Simulation summary

compound; symmetry; theory; result; experiment
tetragonal ErSF; P4/nmm; r²SCAN; "D_calc 7.75 g cm⁻³; decomposition energy (negative if stable) -5 meV/atom"; density = 7.63 g/cm³ (tetragonal PbFCl type, X-ray density)
tetragonal Ba-Ir-Sn compound BaIr2Sn2; I4/mmm; PBE; "D_calc 10.34 g cm⁻³; decomposition energy (negative if stable) 45 meV/atom; cohesive energy (E_coh) 4.96 eV/atom; D(EF) 0.32 per eV per atom"; -
monoclinic Li-Tb-Mg-Ni compound LiTb3MgNi3; Cm; PBEsol; "D_calc 7.13 g cm⁻³; D(EF) 0.75 per eV per atom"; -
rhombohedral sodium copper antimonide NaCu4Sb2; R-3m; r²SCAN; "D_calc 6.55 g cm⁻³; decomposition energy (negative if stable) 10 meV/atom; cohesive energy (E_coh) 3.23 eV/atom; D(EF) 0.24 per eV per atom"; -
GeSi6C7; Cmc21; r²SCAN; "D_calc 3.66 g cm⁻³; decomposition energy (negative if stable) 62 meV/atom; cohesive energy (E_coh) 6.28 eV/atom"; -
TiNb2SnH2; Ama2; r2SCAN+rVV10; "D_calc 7.60 g cm⁻³; decomposition energy (negative if stable) 19 meV/atom; cohesive energy (E_coh) 4.83 eV/atom; D(EF) 0.32 per eV per atom"; -
monoclinic La2Be2SiO7; P2_1; r²SCAN; "D_calc 5.03 g cm⁻³; decomposition energy (negative if stable) 60 meV/atom; cohesive energy (E_coh) 6.67 eV/atom"; -
betaII-lithium zinc silicate; -; r²SCAN; "D_calc 3.54 g cm⁻³; decomposition energy (negative if stable) -36 meV/atom; cohesive energy (E_coh) 5.08 eV/atom"; -